Simulation summary

Calculations on Li14Mn2O9 (P-3) (+3% biaxial strain in the (0001) plane) with r2SCAN+rVV10 yield a total magnetic moment per atom of 0.40 μB per atom. Calculations on InAl2C (P63/mmc) (at 2 GPa) with OFR2 yield a mean atomic volume of 14.5 Å3/atom. With MACE-MPA-0 (machine-learned potential), we obtain for the rubidium telluride RbTe (Pbam) (+0.8% uniaxial strain along [100]) a strain energy of 0.094 meV/atom and a σ (uniaxial, tension positive) of 0.089 GPa. Calculations on Mo2FePt9 intermetallic (P4/mmm) with GGA-PBEsol (remark: doubtful) yield a formation energy from the elements of -0.19 eV/atom. With PBEsol+SOC, we obtain for HfMnIrRh (F-43m) a total magnetic moment per atom of 1.19 μB per atom. Calculations on La6SbBi5 (C2/m) with r²SCAN yield an a of 8.134 Å, a unit cell dimension b of 14.09 Å, a unit-cell parameter c of 8.133 Å, a ρ_calc of 7.560 g cm⁻³, a ⟨d_NN⟩ of 3.307 Å and a ∠(a, c) of the conventional cell of 109.5 degrees. Calculations on the rubidium calcium lutetium fluoride RbCaLuF6 (P-6) with PBE0-1/3 yield a calculated band-gap energy of 11.21 eV. Calculations on CaSbS3 (R-3) with N12 (remark: doubtful: it includes the strain energy of another functional's geometry) yield a formation energy from the elements of -0.72 eV/atom.